With r2SCAN, we obtain for GeIr2O5 in Pm, #6 an energy of formation of -1.12 eV per atom.

With r2SCAN+U, we obtain for CaMnAl2O6 in C2/m, #12 an energy of formation of -2.97 eV per atom.

Calculations on Cu2Te in C2/m (no spin) with r2SCAN+rVV10 yield an energy of formation of -0.05 eV per atom. Experimentally, Cu2Te (phase not stated) has a formation enthalpy of -10 kcal/mol (298 K).

With r2SCAN, we obtain for BaRu2O5 in P63mc, #186 an energy of formation of -1.69 eV per atom.

With r2SCAN+rVV10, we obtain for CoSb2Te5 in C2/m, #12 an energy of formation of -0.10 eV per atom.

With r2SCAN, we obtain for Zr4C3 in R-3m, #166 an energy of formation of -0.83 eV per atom.

With r2SCAN+rVV10, we obtain for Cd2BeTe3 in P31, #144 an energy of formation of -0.47 eV per atom.

Calculations on CoGaSe3 in P-3m1, #164 with r2SCAN+rVV10 yield an energy of formation of -0.46 eV per atom.